Calculated properties

r2SCAN+rVV10 gives LiCl(100) (Fm-3m) deposited on In2Ge2O7(111) (C2/m), lattice match 2 a work of separation of 0.752 J/m², a shortest distance across of 1.86 Å and an interface dipole of 0.206 eV.
r2SCAN+rVV10 with HSE06 band edges predicts that Pm-3m KMgF3(110) on Pnma La2TiO5(001) has a valence offset (film less substrate) of -3.36 eV and a conduction offset (film less substrate) of 1.34 eV.
r2SCAN+rVV10 predicts that WN(10-12) (P-6m2) deposited on CaS(100) (Fm-3m) has a shortest distance across of 2.41 Å and an interface dipole of 1.53 eV.
DFT-r2SCAN predicts that tetragonal Na3CuTa4O12 in No. 137 has a density of 7.63 g/cm³, an energy above competing phases of 31 meV/atom and a cohesive energy of 6.38 eV/atom.
r2SCAN+rVV10 with HSE06 band edges predicts that monolayer CdI2 stacked on monolayer PtO2 (remark: this method failed a lab check: barrier for holes) has a hole barrier from the lower sheet into the upper of -1.48 eV.
DFT-r2SCAN gives tetragonal Ta5Ga2N in No. 139 a shear modulus of 65 GPa and a Young's modulus of 176 GPa.
DFT-r2SCAN predicts that Sr in contact with ZrO2 (remark: a learned potential made the glass) has a work function of the parted electrode of 2.58 eV.
r2SCAN+rVV10 with HSE06 band edges gives the SrTiO3(100) (Pm-3m)/FeP2(101) (Pnnm) heterojunction a valence offset (film less substrate) of -2.01 eV and a conduction offset (film less substrate) of -0.293 eV.
r2SCAN+rVV10 gives YSb(100) (Fm-3m) deposited on AlSb(100) (F-43m) a shortest distance across of 2.91 Å and an interface dipole of -1.03 eV.
r2SCAN+rVV10 gives ZnGa2O4(110) (Fd-3m) deposited on BeS(110) (F-43m) a work of separation of 1.42 J/m², a shortest distance across of 1.53 Å and an interface dipole of -0.423 eV.
r2SCAN+rVV10 gives Cd(0001) bonded to La-terminated La2SiO5(010) (X1 oxyorthosilicate structure) a spacing of 2.68 Å.
an estimate of the branch point (r2SCAN) predicts that orthorhombic BiGaGe10O24 in No. 35 has a height of the branch point above the valence-band top of 2.42 eV.
DFT-r2SCAN predicts that the Ni/Pb interface has an interface energy of 0.625 J/m² and a work of separation of 1.81 J/m².
DFT-r2SCAN gives monoclinic Tl2Ge2O7 in No. 12 a density of 7.27 g/cm³, an energy above competing phases of 27 meV/atom and a cohesive energy of 4.22 eV/atom.
r2SCAN+rVV10 with HSE06 band edges gives the Ba2ZnSb2(011) (Ibam)/Ca2SnO4(010) (Pbam) heterojunction a valence offset (film less substrate) of 3.24 eV and a conduction offset (film less substrate) of -0.620 eV.
r2SCAN+rVV10 with HSE06 band edges gives the GeO2(10-10) (P3121)/PbZrO3(011) (Pbam) heterojunction a valence offset (film less substrate) of -1.84 eV and a conduction offset (film less substrate) of 0.0591 eV.